Compound; Symmetry; System; Method; Remark; Result; lab value
MnCN₂; R-3m; -; DFT (PBEsol); -; volume per atom 10.9 A^3/atom; -
V₅Ba₅O₁₄; P-3m1; +1.5% biaxial strain in (0001), no Poisson relaxation; r2SCAN meta-GGA; -; "average nearest-neighbour interatomic distance 2.045 Å; shortest center-to-vertex distance in the O coordination polyhedron 1.700 Å; longest O–neighbour distance in the first coordination sphere 2.016 Å"; -
C16H16N2S4; P-1; -; optB88-vdW; -; effective mass of electrons 4.08 m_e; -
wurtzite HgTe; P63mc; on the lattice of CdTe; DFT-LDA; -; lowest Γ-point phonon frequency excluding acoustic modes (imaginary reported as negative) 13.94 cm⁻¹; -
Sn₂Pt₃NiLa₄; Cm; under biaxial strain of +2% in the (010) plane; r2SCAN meta-GGA; -; "589 nm reflectivity 50.31 %; optical constant n at 589 nm 3.002; imaginary part of the refractive index at 589 nm 2.855; optical constant n at 193 nm 1.185; imaginary part of the refractive index at 193 nm 2.102"; -
Pb3Cd2S5; I4/mmm; -; HSE06 hybrid DFT; doubtful; effective mass of electrons 0.27 m_e; -
Cu3SbTe4; C2/m; -; r2SCAN-L; doubtful: it includes the strain energy of another functional's geometry; heat of formation 0.01 eV/atom; -
CoNa₂Se₂; Ibam; parallel spins; HSE06 hybrid DFT; -; magnetic moment per atom 0.60 μ_B/atom; -
Ag3CuRu2; Amm2; +1.5% biaxial strain in the (001) plane; mBEEF; -; "N(E) within ~0.2 eV of EF 0.632 states/eV per atom; spin polarisation near the Fermi level -42.18 %; largest atomic spin magnetic moment 1.867 μB"; -
Al₃Ga₄As₇; P1; -; HSE06@PBE; -; calculated VBM–CBM gap 1.80 eV; -
Pt₂Co₃; P-3m1; under biaxial strain of -0.75% in the (0001) plane; WC; -; magnetic moment per atom 1.08 μ_B/atom; -
NiMn₂Si; I4/mmm; -; DFT (PBEsol); -; "VRH shear modulus G 97.18 GPa; modulus of elasticity (Hill average) 255.6 GPa; elastic modulus C11 413.5 GPa; elastic modulus C12 98.11 GPa; elastic modulus C13 187.7 GPa; elastic modulus C33 301.5 GPa"; -
AlMo₂N; P6₃/mmc; -; r2SCAN meta-GGA; -; "crystal density 7.602 g/cm3; average nearest-neighbour interatomic distance 2.314 Å; unit cell dimension a 2.833 Å; unit-cell parameter c 14.64 Å; average distance from the Al site to its 12 nearest neighbors 2.808 Å"; -
Ru₇GeSi₆; P4/mmm; -; DFT (PBEsol); -; calculated VBM–CBM gap 0.00 eV; -
rhombohedral graphite (C); R-3m; uniaxial [11-20] strain of +0.5%; r2SCAN+rVV10; -; calculated VBM–CBM gap 0.00 eV; unstrained C (diamond, Fd-3m): band gap = 5.4 eV (300 K)
Hf2TiGeO8; Cmmm; -; MACE-MPA-0 (machine-learned potential); -; heat of formation -3.04 eV/atom; -
Sc₄H₁₁F; Cm; -; DFT (PBEsol); -; "N(E) within ~0.4 eV of EF 0.050 states/eV per atom; VRH shear modulus G 59.37 GPa; modulus of elasticity (Hill average) 149.5 GPa; Poisson's ratio from the Hill-averaged bulk and shear moduli 0.259; isotropic aggregate VP 7.939 km s⁻¹; polycrystalline transverse sound velocity 4.527 km s⁻¹"; -
Li₂GeSe₃; Cm; -; r2SCAN meta-GGA; without LO-TO splitting; highest phonon wavenumber at q = 0 (without LO–TO splitting) 474 cm⁻¹; -
alpha-PbO; P4/nmm; +2% uniaxial strain along [100], other dimensions held; DFT-LDA; -; "elastic strain energy 1.845 meV/atom; uniaxial normal stress (compression negative) 1.530 GPa"; -
NaCl-type GaN; -; -; r2SCAN meta-GGA; -; bulk modulus 244 GPa; bulk modulus = 208 GPa (rock salt, high-pressure phase, bulk sample, high-pressure X-ray diffraction)
Fe₈Zr₂SiGe₃; Amm2; treated as non-magnetic; HSE06 hybrid DFT; -; volume per atom 12.6 A^3/atom; -
CdBa₂H₆; I4/mmm; -; SCAN+rVV10; doubtful; orientationally averaged effective hole mass (harmonic average) 0.460 m_e; -
In₅Ag; Cmmm; under biaxial strain of +1.6% in the (100) plane; DFT (PBEsol); -; calculated VBM–CBM gap 0.00 eV; -
AlTiB₄; P6/mmm; -; DFT (PBEsol); -; N(E) within ~0.4 eV of EF 0.203 states/eV per atom; -